Calculated properties

| Crystal | System | Functional | Remark | Result |
|---|---|---|---|---|
| a-InGaZnO4 (low density, 4.75 g/cc) | O atom (bonded to 1 In and 2 Zn; 2.76 Å from the defect) at an O vacancy holding one H (charge +1; as H on metal; the missing O was bonded to 1 Ga and 3 Zn; nearest metals Ga at 1.7 Å, Zn at 2.0 Å, Zn at 2.3 Å, Zn at 2.6 Å and Ga at 3.8 Å) | HSE06 on r2SCAN geometries | such values missed their lab check; a learned potential made the glass | ¹⁷O quadrupole coupling C_Q (eQV_zz/h) 5.92 MHz |
| free-standing (001) slab of polar orthorhombic (Pca21) ZrO2 with 6 cation layers | 1×2 slab, polar c axis, OH⁻ and H⁺ adsorbed on the positive and negative faces respectively (2 each), 1 Sr-for-Zr substitution and 1 O vacancy, counts per 53 Å² cell, dopants mid-slab | r2SCAN on r2SCAN+rVV10 geometries | not checked against measurements | E_sol vs. SrO (rock salt, consumed) and ZrO2 (monoclinic, released) 0.055 eV per Sr |